Computed values

* ordered ZnSe0.25S0.75 (space group No. 31): HSEsol, of the electrons alone, at long wavelengths birefringence 0.024, index of refraction 2.332
* Tl2Te3O7 (space group No. 2): r2SCANh, of the electrons alone, at long wavelengths birefringence 0.257, index of refraction 2.110
* calcium copper oxide (Ca2CuO3) (space group No. 71): HSE06, on the structure from r2SCAN+U, of the electrons alone, at long wavelengths birefringence 0.296, index of refraction 2.038
* calcium indium tantalum oxide (Ca2InTaO6) (space group No. 14): r2SCANh, of the electrons alone, at long wavelengths birefringence 0.020, index of refraction 1.993